Computed values

At the rVV10 level, a 2D slab of GaInSTe (R3m) (layer count 1) shows a heat of formation of -0.38 eV/atom.
At the r²SCAN+D3(BJ)-ATM level, CuGaZn<sub>3</sub> (Cmcm) (remark: doubtful: it includes the strain energy of another functional's geometry) shows a heat of formation of -0.02 eV/atom.
At the DFT-r2SCAN level, Fe<sub>5</sub>Pt<sub>4</sub> (I4/mmm) (remark: doubtful: it includes the strain energy of another functional's geometry) shows a heat of formation of -0.23 eV/atom.
At the PET-OMat-S (machine-learned potential) level, Al<sub>2</sub>CTa<sub>3</sub> (P4<sub>1</sub>32) shows a heat of formation of -0.46 eV/atom.
According to DFT-r2SCAN, AgS<sub>4</sub>ScZr (Imma) has a heat of formation of -1.63 eV/atom.
At the DFT-r2SCAN level, Lu<sub>2</sub>MgNi<sub>9</sub> (R3m) shows a heat of formation of -0.34 eV/atom.
At the DFT-PBEsol level, ordered InAs<sub>0.4</sub>Sb<sub>0.6</sub> (Imm2) shows a heat of formation of -0.11 eV/atom.
At the DFT-PBEsol level, AsB<sub>2</sub>Nb<sub>4</sub>Sn (P-6m2) shows a heat of formation of -0.63 eV/atom.